Simulation summary

Task: estimate the GGA-PBEsol result for NbVFe [Imma] (+1.2% biaxial strain in the (010) plane).
Answer: volume 13.7 Å³ per atom

Q: What does GGA-PBEsol give for MgZn3O4 [I-42m]?
A: The volume is 11.8 Å³ per atom.

Task: estimate the r2SCAN+D3(BJ) result for Y2In2Se3S3 [Cm].
Answer: hole effective mass (harmonic mean over directions) 0.650 m₀, highest zone-center phonon frequency of the computed cell 355.9 1/cm and enthalpy of mixing ΔH_mix from the P3m1 end members YInSe3 and YInS3 3.905 meV per atom

Q: What does GGA-PBEsol give for CsRbK2Au2Sb2 [Pm]?
A: The softest optical mode frequency at q = 0 (negative if unstable) is 28.19 1/cm.

Task: estimate the PET-OMAD-S (machine-learned potential) result for K4Li4TeSe3 [Pm].
Answer: bulk elastic modulus 23 GPa

Q: What does DFT-LDA give for SrMg2Zr3N6 [C2/m]?
A: The formation energy is -1.63 eV/atom.

Q: What does GGA-PBEsol give for TaIr5 [Cmmm]?
A: The formation energy is -0.41 eV/atom.

Q: What does HSE06 hybrid DFT give for BaAg2SiSe4 [I-42m] (+1.5% biaxial strain in the (001) plane) (remark: without LO-TO splitting)?
A: The top zone-centre optical mode is 413 1/cm.